Computed values

With r2SCAN on r2SCAN+rVV10 geometries, we obtain for a free-standing (112) film of 8 cation layers cut from tetragonal (P42/nmc) HfO2 (indexed on a 3.6 × 3.6 × 5.2 Å cell, with 3 HCl taken up on each face per 36 Å² cell) (remark: not checked against measurements; it may have no barrier to the lower form; sensitive to the arrangement of H; only metastable) a magnitude of the difference between its faces' vacuum levels of 0.00 eV.
With HSE06-D3(BJ)//r2SCAN+rVV10 with a ωB97M-V cluster correction, we obtain for the etch step (*O)3SiF + Cl2(g) → (*O)2SiClF + *OCl (Cl2 breaking the Si-O back bond) on SiO₂ (amorphous, OH surface density 4.1/nm²) (at the Si that starts bonded to F at 1.58, O at 1.60, O at 1.61 and O at 1.63 Å, whose 1.63 Å bond breaks, 1.45 nm² cell) (remark: r2SCAN+rVV10 missed its lab check on barriers; a lower path may exist; one patch of a glass that a learned potential made; one site of one small amorphous model; the reference surface relaxed to a lower form; the surface is metastable, as it has a lower form) an activation barrier (from the adsorbed state) of 3.83 eV, a transition-state energy (relative to the separated reactants) of 3.38 eV, a reverse barrier of 2.72 eV and an overall barrier (largest rise from any state to a later one) of 3.83 eV.
With r2SCAN on HSE06 geometries, we obtain for C on Si's site next to interstitial H in diamond cubic Si [Fd-3m] (charge 0, spin 1/2, about C3v symmetry, nucleus: Si with 1 H at 2.14 Å and 3 Si at 2.31 Å, with the most spin) (remark: the isotropic part lacks core polarization) an isotropic ²⁹Si hyperfine coupling a of -150 MHz and an axial ²⁹Si hyperfine coupling b (A∥ = a + 2b) of -60.9 MHz.
Calculations on Pca21-phase Hf₀.₅Zr₀.₅O₂ with aluminum on 6.25% of its cation sites, 1.56% of its O sites vacant to compensate and a further 3.12% vacant without compensation (stress-free, one quasi-random Hf15Zr15Al2O61 cell) with r2SCAN+rVV10 yield a volume per cation site of 32.89 Å³ and a mean polar displacement of the anions from their fluorite sites of 0.263 Å.
Calculations on an N atom (bonded to 2 C and Hf, and to Si of the surface; one of 3 alike) of intact adsorbed Hf(NMe2)4 on adsorbate-free (111) surface of CoSi₂ with Si/Co/Si as its top three atomic layers (coverage 0.91 per nm²) with r2SCAN on r2SCAN+rVV10 geometries yield a Bader charge of N (ground state) of -1.51 e, a Bader charge of N (with the core hole, counting its charge) of -1.33 e and an adsorbate's gain of Bader electrons with the core hole (which overstates the charge transfer) of 0.53.
Calculations on RuO₄ adsorbed on the clean Mo(110) surface (coverage 0.89 per nm², intact) with r2SCAN+rVV10 (remark: partly dissociated, with a bond stretched by over 18%; at best metastable, as a reacted form is lower in r2SCAN+rVV10) yield a net Bader charge on the adsorbate of -2.58 e and a work function change on adsorption of 0.23 eV.
Calculations on the aqueous equilibrium [Ga(H2O)6]³⁺ + C10H12N2O8⁴⁻ ⇌ [Ga(C10H12N2O8)]⁻ + 6 H2O (ligand, in any protonation state: ethylenediaminetetraacetate) with PBE0-D3(BJ)/SMD//B3LYP-D4 with no outer waters (remark: the same calculation in ωB97M-V/SMD missed its lab check; the method's mean absolute error on like measurements is 8.8 log units) yield a log10 of the binding constant at 25 °C of 72.1.
With r2SCAN+rVV10, we obtain for an orthorhombic (Pca2_1) Hf₀.₅Zr₀.₅O₂(001) ferroelectric capacitor with Mo(110) electrodes at zero bias (8 cation planes thick, ordered alloy, bcc Mo strained to fit the film, abrupt single-domain model, polarization counted from cubic fluorite, with Y in place of all the outermost cations and 1/2 O removed for each outermost cation at its top interface, polarized away from the top interface) (remark: not checked against measurements) an out-of-plane zero-field polarization of the structure in the film's middle (counted from cubic fluorite) of 36.5 μC/cm², an electric displacement field in the film's middle of 32.1 μC/cm², an out-of-plane strain in the film's middle (relative to the bulk at the same in-plane lattice) of 0.5 % and a mean out-of-plane polar cation-anion offset in the bulk of 0.29 Å.
Calculations on NH₂ adsorbed on the Ru(0001) surface with 1.9 preadsorbed acetylacetonate ligands per nm² (1.59 nm² cell, acac: acetylacetonate) with optB88-vdW//rev-vdW-DF2 (remark: the same calculation in rev-vdW-DF2 missed its lab check on clean surfaces; the clean surface's cell may differ in width) yield a change in adsorption energy from the clean surface (positive if weaker) of -0.01 eV.
With r2SCAN+rVV10//rev-vdW-DF2, we obtain for CH₃C(CH)NC(CH₃)(O)O on Cu(111) (remark: the same calculation in rev-vdW-DF2 missed its lab check) a formation energy (against CH4(g), NH3(g), H2O(g) and H2(g)) of 7.09 eV.
Calculations on Ti(CH3CH(CH3)OH)(CH3CH(CH3)O)(NH) adsorbed on N/Ti-terminated TiN(100) with rev-vdW-DF2 (remark: this method missed its lab check; some starts fell apart, so it may be short-lived) yield a formation energy (against Ti(s), CH4(g), H2O(g), NH3(g) and H2(g)) of 1.03 eV.
Calculations on HNEt2 adsorbed on bare cubic TaN(100), distorted (coverage 0.65 per nm², intact) with vdW-DF2 (remark: the thin slab distorts; the surface is metastable, as it has a lower form) yield a shortest bond from adsorbate N to surface Ta of 2.46 Å.